Crystal; Space group; System; Theory; Density of states within about 0.4 eV of the Fermi energy [states/eV per atom]
magnesium nickel arsenide Mg2Ni3As; R-3m, #166; neutral Ni vacancy (VNi), 24-atom cell; DFT-LDA; 0.512
intermetallic AuCu3Al2; C2/c, #15; neutral Al on the Cu site (AlCu) (next to 6 Al, 2 Au and 4 Cu), 48-atom cell; HSE06 hybrid DFT; 0.196